Formula	Symmetry	System	Theory	Remark	Result
Pb₅S₄Te	R3̄m	+1% biaxial strain in the (11-20) plane	HSE06	-	cell parameter a 4.319 Å; c-axis lattice parameter 53.14 Å; theoretical density 7.561 g cm⁻³; mean nearest-neighbour (NN) spacing 3.017 Å; shortest bond length from Te to its first coordination sphere 3.216 Å; longest Te bond length in the first coordination shell 3.223 Å
AlIrPt₂Co₂	P4mm	on the lattice of Co2Pt2NiAl	PBEsol+DMFT	-	calculated band-gap energy 0.00 eV
WMoNi₂Ge₄Si₄	C222	-	PBEsol	-	mean density of states in a window of roughly ±0.4 eV centred on E_F 0.692 states/eV per atom
CV₂	P3̄m1	+2.4% uniaxial strain along [11-20], other dimensions held	GFN1-xTB (tight binding)	without LO-TO splitting	maximum zone-center phonon frequency (no LO-TO splitting) 419 1/cm
Ti3VSi2	Cmmm	-	r²SCAN	-	ΔE_f -0.56 eV/atom
ZrPd2In	Fm-3m	-	r²SCAN	-	bulk modulus B_0 152 GPa
UCu₃O₄	I4/mmm	-	r²SCAN	doubtful	mean density of states in a window of roughly ±0.2 eV centred on E_F 0.111 states/eV per atom; spin polarisation of the electronic states near the Fermi level 60.05 %
Al₂Ga₂N₃P	P3m1	+1.6% biaxial strain in the (0001) plane, other dimensions held	PBEsol	-	calculated band-gap energy 0.00 eV
ZrW5N6	P-3m1	-	PET-OMAD-S (machine-learned potential)	-	mean atomic volume 10.3 Å3/atom
SnZrSe₂Te₂	P2/m	-	HSE06	-	mean density of states in a window of roughly ±0.2 eV centred on E_F 0.229 states/eV per atom
PtIrScZn	F4̄3m	-	r²SCAN	-	mean atomic volume 15.3 Å3/atom
TiV3	P4/nmm	-	vdW-DF3-opt2	-	mean density of states in a window of roughly ±0.2 eV centred on E_F 1.747 states/eV per atom